According to B2GP-PLYP-D3(BJ)//ωB97X-D3(BJ), cleavage of the MoCl–NH<sub>2</sub> bond in gas-phase MoCl(NH<sub>2</sub>) (remark: not checked against measurements) has a D_0 of 3.43 eV.
At the PBEsol ΔSCF on r²SCAN+rVV10 geometries level, a surface Mg atom (bonded to 5 O, and to Cl of the adsorbate; level with the adsorbate-free surface's top heavy atom) beside intact adsorbed SiMe3Cl on bare MgO(100) (coverage 0.71 per nm²) (remark: its lab check passed, but had no case like this; its calibration, in a metal, may not carry over; at best metastable, as a reacted form is lower) shows a Mg 2p3/2 core-level binding energy (CLBE, from the surface's pre-adsorption vacuum level, aligned to one measured peak) of 53.61 eV.
At the rev-vdW-DF2 level, titanium incorporated at one Si lattice site 5.1 Å beneath the PtSi(011) surface (Si-terminated) (lattice parameters b < a < c) (remark: this method missed its lab check on pure metals) shows a substitution energy of Ti for Si relative to bulk Ti and bulk Si of 0.27 eV.
At the r²SCAN level, a Ga atom (bonded to 4 O; 3.90 Å from the defect) at interstitial H (charge -1; as H on metal; nearest metals Ga at 1.5 Å, Zn at 1.7 Å, Ga at 2.9 Å, Ga at 3.3 Å and Ga at 3.4 Å) in amorphous In-Ga-Zn oxide (In:Ga:Zn = 1:4:1) (remark: not checked against measurements; a learned potential made the glass; usually not the lowest form at this charge; without the cell's charged background, about 0.2 eV higher per unit of positive charge; with the core hole its sign may differ) shows an initial-state Ga 1s core-level binding energy shift relative to the Ga average in the defect-free film of 0.20 eV and an initial-state Ga 1s core-level binding energy shift relative to the same atom in the defect-free structure of 0.05 eV.
At the r²SCAN with semicore states level, an O atom (bonded to 4 Zn at 1.93 to 2.04 Å) in indium zinc oxide (amorphous, 1 In per 3 Zn) (quenched structure 4, no defects) (remark: such values missed their lab check; a learned potential made the glass; the sign means little, as η is near 1) shows an oxygen-17 quadrupolar coupling C_Q of 1.47 MHz.
At the ωB97M-V without VV10//ωB97X-D3(BJ) level, gaseous As(OEt)3 (name: triethoxyarsine) shows a μ<sub>tot</sub> of 1.46 D.
At the r²SCAN on r²SCAN+rVV10 geometries level, a C atom (bonded to 3 H and C) of gaseous ethylmethylamine (HNEtMe) (isolated molecule) shows a ground-state QTAIM charge of C of 0.05 e and a Bader charge on core-ionised C, counting the hole's positive charge of -1.08 e.
According to r²SCAN, a metal with a share of the trapped electrons at an O vacancy (charge 0) in amorphous In-Ga-Zn-O (In:Ga:Zn = 3:2:1) (remark: such values missed their lab check, which had only other elements; a learned potential made the glass; some sites may ionize in a larger cell; some sites aren't minima in HSE06) has a mean abs(C_Q) of ¹¹⁵In over 9 sites where the atom is In of 248 MHz, a lower end of the range of ¹¹⁵In C_Q magnitudes at 9 indium sites of 152 MHz, a ¹¹⁵In nuclear quadrupole coupling constant C_Q (absolute value, maximum over 9 indium sites) of 349 MHz and a variability (1 SD) in the magnitude of the ¹¹⁵In QCC (C_Q) across 9 In-occupied sites of 74 MHz.
At the HISS level, a Fe<sub>Si</sub> center in silicon-I (overall spin moment 4 μB when the defect charge is 0, 5 μB when it is -1) (remark: the spin is unsure; this method missed its lab check) shows a charge-state transition level (0/1-) referenced to the VBM of 0.50 eV and a charge-state transition level (0/1-) under the CBM of 0.93 eV.
According to LAK on r²SCAN geometries, a Zn atom (bonded to 4 O; 3.76 Å from the defect) at an O vacancy (charge 0; the missing O was bonded to 2 In and 2 Zn; nearest metals Zn at 1.6 Å, Zn at 1.7 Å, In at 1.9 Å, In at 2.6 Å and Ga at 3.4 Å) in amorphous In-Ga-Zn-O (In:Ga:Zn = 2:1:2) (remark: such values missed their lab check; a learned potential made the glass) has a nuclear quadrupole coupling constant C_Q of ⁶⁷Zn of 9.0 MHz.
According to r²SCAN, antipolar o-HfO<sub>2</sub> (Pbca) (coherent with the (001) plane of the polar phase at -1% biaxial strain, in its own most stable orientation) (remark: not checked against measurements) has an energy above the polar Pca2_1 film of -22.4 meV per formula unit.
According to rev-vdW-DF2, CH<sub>3</sub>C(O)CHCCH<sub>2</sub> on the Al/Ir-terminated (110) surface of IrAl has a vibrational zero-point energy change accompanying adsorption of 0.08 eV, an adsorbate net charge from Bader charge analysis of -0.84 e, a change in work function due to adsorption of one adsorbate per 1.02 nm² of -0.86 eV and a highest harmonic wavenumber of the adsorbate of 3054 cm^-1.
At the ωB97X-D3(BJ) level, gaseous GaMe(NMe2)⁺ (singlet, cation of: (dimethylamido)(methyl)gallium) shows a Hirshfeld charge of the gallium atom of 0.82 e, a Hirshfeld charge of the methyl ligand of 0.09 e and a Hirshfeld charge on the NMe2 ligand of 0.09 e.
According to RPBE, a V<sub>Sc</sub> center in scandium trialuminide (Pm-3m, No. 221) (remark: the same calculation in r2SCAN missed its lab check on diffusion in compounds) has an E<sub>f</sub>,eff (300 °C, stoichiometric composition) of 1.08 eV.
According to HSE06, H interstitial near the amorphous HfO<sub>2</sub>/amorphous Al<sub>2</sub>O<sub>3</sub> interface (host a-Al<sub>2</sub>O<sub>3</sub>, depth from interface 2: 1.4 Å, bonded neighbors: 1 O at q = +1, 2 Hf at q = -1) (remark: one site in one model; not converged with the cell's size; its depth differs with its charge; this method missed its lab check) has an ε(+1/-1) − E<sub>VBM</sub>, a-HfO<sub>2</sub> of 3.26 eV, a CTL (+1/-1) depth below the a-HfO<sub>2</sub> CBM of 2.29 eV, an ε(+1/-1) − E<sub>VBM</sub>, a-Al<sub>2</sub>O<sub>3</sub> of 3.07 eV and a CTL (+1/-1) depth below the a-Al<sub>2</sub>O<sub>3</sub> CBM of 2.37 eV.
According to HSE06 on r²SCAN geometries, an O atom (bonded to 2 In and 2 Zn at 2.05 to 2.16 Å) in InGaZnO<sub>4</sub> quenched into the amorphous state at 270 K ps⁻¹ (quenched structure 4, no defects) (remark: such values missed their lab check; a learned potential made the glass) has an oxygen-17 quadrupolar coupling C_Q of 3.41 MHz.
At the r²SCAN level, the Cl<sub>O</sub>–Cl<sub>O</sub> pair in sapphire (aluminium oxide) (net charge +2 e) shows a Q_O (Bader, single atom at r = 4.4 Å from the defect centre) of -1.67 e.
According to scalar-relativistic Hartree-Fock, the isolated neutral Cl–Sc diatomic system (zero of energy at infinitely separated atoms, lowest electronic state obtained) (remark: not checked against measurements) has a V(r = 1 Å) of 83.53 eV, a V(r = 1.1 Å) of 57.33 eV, a V(r = 1.2 Å) of 39.57 eV, a V(r = 1.3 Å) of 26.42 eV, a V(r = 1.4 Å) of 17.19 eV and a V(r = 1.5 Å) of 10.60 eV.
According to HSE06 on r²SCAN geometries, a Ga atom (bonded to 4 O; 3.39 Å from the defect) at interstitial H (charge -1; as H on metal; nearest metals Ga at 1.7 Å, Ga at 2.0 Å, Ga at 2.5 Å, Zn at 2.9 Å and Ga at 3.1 Å) in gallium zinc oxide (amorphous, 5 Ga per 1 Zn) (remark: such values missed their lab check; a learned potential made the glass; usually not the lowest form at this charge) has a ⁷¹Ga C_Q of -16.6 MHz.
According to HSE06, oxygen vacancy near the a-Al<sub>2</sub>O<sub>3</sub>/a-InGa<sub>3</sub>Zn<sub>2</sub>O<sub>8</sub> interface (0.4 Å into the amorphous Al2O3 from interface 2, total charge +1, reaction: H in the O vacancy → the vacancy + H on a nearby anion) (remark: one path at one site in one model; the products have a lower arrangement; not checked against measurements) has a reverse activation energy of 0.37 eV and a ΔE<sub>rxn</sub> of 1.41 eV.
At the r²SCAN level, the Al_Si–O_Ni pair with O off-center in nickel monosilicide (Pnma, No. 62) (MnP structure, supercell of 96 sites, solute–solute distance 1.81 Å, site-to-site distance 2.36 Å, no shared host neighbours, O with 2 Si neighbours) (remark: not checked against measurements; may include binding to the vacancy beside O) shows a binding energy of the complex (positive if association is favoured) of 0.330 eV.
According to HSE06 on r²SCAN geometries, an O atom (bonded to 2 In and 1 Ga; 3.47 Å from the defect) at an O vacancy holding one H (charge -1; as H on metal; the missing O was bonded to 3 In and 1 Zn; nearest metals Zn at 1.9 Å, In at 2.2 Å, In at 2.2 Å, In at 2.8 Å and Zn at 3.5 Å) in amorphous In-Ga-Zn oxide (In:Ga:Zn = 2:1:1) (remark: such values missed their lab check; a learned potential made the glass; it may ionize in a larger cell; metals trap two of the electrons, and in HSE06 such forms are almost never as stable as charge +1) has an oxygen-17 quadrupolar coupling C_Q of 4.30 MHz.
According to r²SCAN+rVV10//rev-vdW-DF2, the reaction Ti(N(CH3)2)2Cl2(g) + 3 SiH4(g) → TiSi2(s) + 2 CH3NCH2(g) + SiCl2(g) + 7 H2(g) (remark: this method missed its lab check, putting depositions too far uphill) has a ΔE<sub>el</sub> for the reaction of 4.72 eV, a thermodynamic driving force as ΔG of reaction at 200 °C, each gas at 1 bar of 0.68 eV, a thermodynamic driving force as ΔG of reaction at 300 °C, each gas at 1 bar of -0.04 eV and a thermodynamic driving force as ΔG of reaction at 400 °C, each gas at 1 bar of -0.77 eV.
According to r²SCAN, an O atom (bonded to 1 In and 2 Zn; to 2 In and 2 Zn without the defect; 2.84 Å from the defect) at an O vacancy holding one H (charge +1; as H on metal; the missing O was bonded to 1 In and 3 Zn; nearest metals Zn at 2.0 Å, Zn at 2.1 Å, Zn at 2.4 Å, In at 2.5 Å and In at 3.0 Å) in amorphous In-Ga-Zn oxide (In:Ga:Zn = 3:1:1) (remark: such values missed their lab check; a learned potential made the glass; the sign means little, as η is near 1) has an oxygen-17 quadrupolar coupling C_Q of -2.80 MHz and a quadrupole asymmetry parameter η of 0.94.
At the r²SCAN+rVV10 level, wz-AlN:Mg,Ta with 25% Mg and 12.5% Ta as percentages of all cation sites ((0001) film, -2% biaxial strain, one Al<sub>30</sub>Mg<sub>12</sub>Ta<sub>6</sub>N<sub>48</sub> SQS) shows an average AIM (Bader) charge of Al of 2.50 e, an average AIM (Bader) charge of Ta of 2.50 e, an average AIM (Bader) charge of Mg of 1.69 e and an average AIM (Bader) charge of N of -2.30 e.
At the r²SCAN level, an Os<sub>Si</sub> center in 4H-silicon carbide (quasi-cubic Si site, spin moment 2 μB in charge state +2 and 1 μB in charge state +1) shows a mass-weighted atomic displacement between the relaxed +2 and +1 charge states of 0.50 amu^½ Å and a maximum ionic displacement between the +2 and +1 charge states of 0.03 Å.
According to a collision-limit estimate on PBE0-D3(BJ), the gas-phase reaction Hf(NMe2)3(OiPr) → Hf(NMe2)2(OiPr) + NMe2 (remark: not checked against measurements) has a log10 of the upper-bound first-order rate constant (s⁻¹) in the high-pressure limit at 200 °C of -20.9, a log10 of the upper-bound first-order rate constant (s⁻¹) in the high-pressure limit at 300 °C of -13.7 and a log10 of the upper-bound first-order rate constant (s⁻¹) in the high-pressure limit at 400 °C of -8.7.
At the HSE06+rVV10 on r²SCAN+rVV10 geometries level, single Ga atom on freestanding pristine monolayer HfSe<sub>2</sub> in the 1T phase (initial adsorption site, periodic layer of 48 atoms per supercell) (remark: the spin state depends on the k-mesh) shows a HOMO energy relative to the vacuum level on the atom's side of -4.77 eV and an ε<sub>LUMO</sub> relative to E<sub>vac</sub> on the atom's side of -4.54 eV.
According to PBEsol + Kubo-Greenwood, random vacancies on the Ta sublattice of tantalum monocarbide (Fm-3m, No. 225) (c = 5.8/100 per lattice site, or 12% relative to Ta sites only, static ions, directional average) (remark: not checked against measurements; some light atoms bonded to each other) has a residual resistivity ρ<sub>0</sub> of 74.3 uOhm cm and a residual resistivity per unit defect concentration of 13 μΩ cm per % of sites.
At the HSE06+rVV10 on r²SCAN+rVV10 geometries level, one W atom on free-standing pristine monolayer 1H-MoSe2 (remark: the same calculation in r2SCAN+rVV10 missed its lab check; a lower state that displaces an atom of the sheet isn't counted) shows an adsorption energy at the most stable site, relative to the isolated atom (positive = bound) of 3.05 eV.
According to DD-RSH-CAM, Hf on Al's site in AlSb (F-43m) (remark: this method missed its lab check on levels) has a zero-phonon line for hole capture in charge state 0 of 1.09 eV, a d<sub>FC</sub> (hole capture, initial charge state 0) of 0.09 eV, a vertical emission energy for radiative hole capture by the 0 state of 1.00 eV and a PL FWHM (300 K, hole capture, initial charge 0) of 0.16 eV.
At the LAK on r²SCAN geometries level, an O atom (bonded to 1 In, 2 Ga and 1 Zn; 3.32 Å from the defect) at interstitial H (charge -1; as a hydroxyl; nearest metals Ga at 2.5 Å, Ga at 2.6 Å, Ga at 2.6 Å, Ga at 2.6 Å and In at 2.6 Å) in amorphous In-Ga-Zn-O (In:Ga:Zn = 1:2:1) (remark: such values missed their lab check; a learned potential made the glass; metals trap two of the electrons, and in HSE06 such forms are almost never as stable as charge +1) shows an oxygen-17 quadrupolar coupling C_Q of 2.05 MHz.